- monoclinic calcium vanadium tungsten oxide Ca2VWO6 [P21/c, monoclinic]: r²SCAN+U density 5.85 g/cm³, energy above competing phases 2 meV/atom
- rhombohedral strontium lead telluride SrPbTe2 [R-3m, rhombohedral]: r²SCAN+rVV10 density 6.37 g/cm³, cohesive energy 3.75 eV/atom
- orthorhombic Ba4Nb9HO16 [Cmmm, orthorhombic]: r2SCAN density 6.74 g/cm³, energy above competing phases 51 meV/atom, cohesive energy 6.46 eV/atom, states at Fermi level 0.25 per eV per atom
- hexagonal KBaMg2AgAs3 [P63mc, hexagonal]: PBEsol density 4.33 g/cm³, energy above competing phases 76 meV/atom, states at Fermi level 0.38 per eV per atom
- monoclinic Li3B13N14 [Pm, monoclinic]: r²SCAN+rVV10 density 2.27 g/cm³, energy above competing phases 37 meV/atom, cohesive energy 6.42 eV/atom
- rhombohedral Co16Si15As [R3, rhombohedral]: r2SCAN density 7.03 g/cm³, energy above competing phases 35 meV/atom, cohesive energy 5.07 eV/atom, states at Fermi level 0.16 per eV per atom
- Mn3Co2As5 [P63/mmc]: r2SCAN density 6.85 g/cm³, energy above competing phases 5 meV/atom, cohesive energy 3.71 eV/atom, states at Fermi level 0.28 per eV per atom
- erbium stannate pyrochlore: r2SCAN density 8.25 g/cm³, energy above competing phases -47 meV/atom
- monoclinic yttrium tantalum oxide Y5Ta2O12 [C2/m, monoclinic]: r²SCAN+rVV10 density 6.56 g/cm³, energy above competing phases 39 meV/atom, cohesive energy 7.50 eV/atom, states at Fermi level 0.06 per eV per atom
- Na3Au [Cmcm]: r²SCAN+rVV10 density 4.14 g/cm³, energy above competing phases 21 meV/atom, cohesive energy 1.96 eV/atom, states at Fermi level 0.29 per eV per atom
- rhombohedral titanium nitride Ti36N43 [R3, rhombohedral]: r2SCAN density 4.81 g/cm³, energy above competing phases 44 meV/atom, cohesive energy 6.51 eV/atom, states at Fermi level 0.25 per eV per atom
- monoclinic NaB4C2N3 [C2/c, monoclinic]: r2SCAN density 1.90 g/cm³, energy above competing phases 15 meV/atom, cohesive energy 6.43 eV/atom
- monoclinic Li12Mg3Hf2Zr7N18 [C2/m, monoclinic]: r2SCAN density 5.32 g/cm³, energy above competing phases 8 meV/atom, cohesive energy 5.28 eV/atom
- BaCoGa6 [P4/mmm]: r2SCAN density 6.57 g/cm³, energy above competing phases 77 meV/atom, cohesive energy 3.29 eV/atom, states at Fermi level 0.32 per eV per atom
- Zn4B6O12Se [I-43m]: r2SCAN density 4.39 g/cm³, energy above competing phases -20 meV/atom, cohesive energy 5.71 eV/atom
- tetragonal palladium zinc aluminum arsenide PdZnAl4As4 [I-4, tetragonal]: r2SCAN density 4.26 g/cm³, energy above competing phases 251 meV/atom, cohesive energy 3.51 eV/atom
- orthorhombic Zr3SiC [Cmcm, orthorhombic]: r2SCAN density 6.04 g/cm³, energy above competing phases 28 meV/atom, cohesive energy 6.75 eV/atom, states at Fermi level 0.52 per eV per atom
- tetragonal Zn3P2S8 [P-4n2, tetragonal]: r2SCAN density 3.06 g/cm³, energy above competing phases -4 meV/atom, cohesive energy 3.26 eV/atom
- tetragonal neodymium oxybromide [P4/nmm, tetragonal]: r2SCAN density 6.05 g/cm³, energy above competing phases -137 meV/atom
- orthorhombic rubidium bismuth antimonide Rb2BiSb [P212121, orthorhombic]: r²SCAN+rVV10 density 4.79 g/cm³, energy above competing phases 1 meV/atom, cohesive energy 2.26 eV/atom
- BaMgTe2 [R-3m]: r²SCAN+rVV10 density 5.10 g/cm³, energy above competing phases 96 meV/atom, cohesive energy 3.74 eV/atom
- orthorhombic NiPt2 intermetallic [Pnma, orthorhombic]: r2SCAN density 17.74 g/cm³, energy above competing phases 23 meV/atom, cohesive energy 5.44 eV/atom, states at Fermi level 0.89 per eV per atom
- trigonal silver telluride AgTe [P-3m1, trigonal]: r²SCAN+D4 density 7.08 g/cm³, energy above competing phases 154 meV/atom, states at Fermi level 0.72 per eV per atom [measured: AgTe (empressite, Pnma): density 7.51 g/cm³ (298 K, specific gravity)]
- Pb2ZrTiO6 [I4mm]: r2SCAN density 7.94 g/cm³, energy above competing phases 31 meV/atom, cohesive energy 5.92 eV/atom
- monoclinic tribarium tungstate [Cc, monoclinic]: r2SCAN density 6.99 g/cm³, energy above competing phases -27 meV/atom, cohesive energy 6.05 eV/atom
- hexagonal platinum gallium germanide Pt4Ga3Ge4 [P63mc, hexagonal]: LDA density 11.34 g/cm³, energy above competing phases 28 meV/atom, states at Fermi level 0.31 per eV per atom
- orthorhombic CsSrRu3IrAs4 [Pmm2, orthorhombic]: r2SCAN density 7.56 g/cm³, energy above competing phases 21 meV/atom, cohesive energy 4.65 eV/atom, states at Fermi level 0.39 per eV per atom
- cubic Pt2In3Pb intermetallic [Pn-3m, cubic]: PBEsol density 11.58 g/cm³, energy above competing phases 34 meV/atom, states at Fermi level 0.37 per eV per atom
- monoclinic RbLiBa2Th4CO3F12 [C2/m, monoclinic]: r²SCAN+rVV10 density 7.18 g/cm³, energy above competing phases 70 meV/atom, cohesive energy 6.26 eV/atom
- Y2Mo2O7 [I41/a]: r²SCAN+U density 5.86 g/cm³, energy above competing phases -27 meV/atom
- KSbO3-type potassium bismuthate: r²SCAN+rVV10 density 5.91 g/cm³, energy above competing phases -36 meV/atom, cohesive energy 3.71 eV/atom
- triclinic Na7Pr16InAlRu7O48 [P-1, triclinic]: r2SCAN density 6.45 g/cm³, energy above competing phases 25 meV/atom